In4GaAlAs6 in P1, neutral Al interstitial, 24-atom cell
functional: LDA
computed HOMO-LUMO energy gap ΔEHL: 0.000 eV

ZrSSe in P3m1, Bi substituting for Se, 1 in 9
functional: r²SCAN
computed HOMO-LUMO energy gap ΔEHL: 0.000 eV

W₃MoSe₈ in Pmm2, no. 25, neutral missing selenium atom (site 4 of 4), 24-atom supercell
functional: GFN1-xTB (tight binding)
computed HOMO-LUMO energy gap ΔEHL: 0.200 eV

InGaAlN3 in P3m1, neutral In vacancy (site 2 of 2), 36-atom cell
functional: HSE06
computed HOMO-LUMO energy gap ΔEHL: 0.568 eV
total magnetic moment per cell: 2.998 μB
maximum atom-resolved spin moment: 0.545 μB

WMoO6 in P4mm, neutral Mo-on-W antisite, 32-atom cell
functional: LDA
computed HOMO-LUMO energy gap ΔEHL: 0.020 eV

NaSrIn₃P₄ in P-43m, no. 215, mercury substitutional on sodium, substituted fraction x = 1/4
functional: PBEsol
computed HOMO-LUMO energy gap ΔEHL: 0.000 eV

Si₈CGe₇ in P1, no. 1, neutral missing silicon atom (site 4 of 4), 32-atom supercell
functional: PBEsol
computed HOMO-LUMO energy gap ΔEHL: 0.000 eV

wurtzite ZnSe in P6₃mc, no. 186, iron substitutional on zinc, +2% equibiaxial strain parallel to (0001), Fe doping level 12.5%
functional: HSE06
computed HOMO-LUMO energy gap ΔEHL: 2.097 eV
total magnetic moment per cell: 4 μB
maximum atom-resolved spin moment: 3.566 μB

GaAs in I-4m2, Cd substituting for Ga, under -3% of biaxial strain in the (001) plane, 1 in 16
functional: LDA
computed HOMO-LUMO energy gap ΔEHL: 0.000 eV

Cs₂PdBr₄ in P4/mmm, no. 123, tellurium substitutional on bromine, substituted fraction x = 1/16
functional: SCAN
computed HOMO-LUMO energy gap ΔEHL: 0.530 eV

InAlPAs in Pm, no. 6, neutral indium-on-arsenic antisite (site 2 of 3), 24-atom supercell
functional: AM05
computed HOMO-LUMO energy gap ΔEHL: 0.000 eV

BiSbSeTe₂ in P1, no. 1, lead substitutional on bismuth (next to 4 Se and 2 Te), substituted fraction x = 1/6
functional: optB86b-vdW
computed HOMO-LUMO energy gap ΔEHL: 0.000 eV

RuGeS in Pmn21, neutral Ge vacancy, 24-atom cell
functional: r²SCAN
computed HOMO-LUMO energy gap ΔEHL: 0.026 eV

In₄N₃P in P-43m, no. 215
functional: HSE06
computed HOMO-LUMO energy gap ΔEHL: 0.000 eV

PbCdTe₂ in P1, no. 1
functional: PBEsol
computed HOMO-LUMO energy gap ΔEHL: 0.000 eV

Cd₂SeTe in P3m1, no. 156, bismuth substitutional on tellurium, substituted fraction x = 1/9
functional: PBE
remark: doubtful: the moment doesn't fit the electron count, so bands are partly filled on this k-mesh
computed HOMO-LUMO energy gap ΔEHL: 0.000 eV

MgScGaO₄ in R3m, no. 160, gold substitutional on magnesium, substituted fraction x = 1/4
functional: PBE0
computed HOMO-LUMO energy gap ΔEHL: 2.409 eV
total magnetic moment per cell: 1 μB
maximum atom-resolved spin moment: 0.527 μB

AlBSb₂ in P-4m2, no. 115, germanium substitutional on boron, substituted fraction x = 1/8
functional: PBEsol
computed HOMO-LUMO energy gap ΔEHL: 0.000 eV

In₂Ga₂As₃Sb in P3m1, no. 156, neutral missing indium atom (next to 1 As and 3 Sb), 32-atom supercell
functional: LAK
remark: doubtful: the moment doesn't fit the electron count, so bands are partly filled on this k-mesh
computed HOMO-LUMO energy gap ΔEHL: 0.000 eV

Ga₃Al₅P₄Sb₄ in R3m, no. 160, neutral missing gallium atom (site 2 of 3), 48-atom supercell
functional: PBE
computed HOMO-LUMO energy gap ΔEHL: 0.000 eV

In₄GaAs₅ in Cm, no. 8
functional: PBE
computed HOMO-LUMO energy gap ΔEHL: 0.000 eV

ReNCl₄ in I4, no. 79
functional: PBE0
computed HOMO-LUMO energy gap ΔEHL: 2.492 eV

KZn4As3 in P4/mmm, neutral Zn-on-As antisite (8-fold site), 32-atom cell
functional: r²SCAN
computed HOMO-LUMO energy gap ΔEHL: 0.000 eV

In₅AlP₂As₄ in Pm, no. 6, silicon substitutional on arsenic (site 2 of 4), substituted fraction x = 1/8
functional: LDA
computed HOMO-LUMO energy gap ΔEHL: 0.000 eV